DFT results

Task: estimate the PBEsol+D3 result for ordered Cs0.5Rb1.5Li2SiO4 (#1) (remark: doubtful: it includes the strain energy of another functional's geometry).
Answer: energy of mixing from Rb2Li2SiO4 and Cs2Li2SiO4 in the P-1 structure -3.408 meV/atom

Task: estimate the r²SCAN result for LiMgFeO3 (C2).
Answer: theoretical widest gap near the Fermi level 1.537 eV and theoretical gap between filled and empty levels 1.537 eV

Task: estimate the SevenNet-l3i5 (machine-learned potential) result for neutral interstitial fluorine in F5PdTl2 (#123) (32-atom supercell, elemental reference states).
Answer: formation energy -1.84 eV

Q: What does r2SCAN+rVV10 give for Ni2SnY2 (#71)?
A: The theoretical band gap is 0.00 eV.